Computed values

Within ωB97X-D3(BJ), the protolytic elimination of CH3CHCH2 from Rh(CH2CHCH2)3 + PH3 to form Rh(CH2CHCH2)2(PH2) in the gas phase is found to have a r(Rh–P) for the bond formed in the first product of 2.27 Å, a Mayer's bond order for the new rhodium-phosphorus bond in the first-listed product of 0.99, a Hirshfeld charge of Rh in the first product of 0.28 e, a new H–C bond length in the second product of 1.10 Å and a Mayer bond order of the new H-C bond in the second product of 0.96.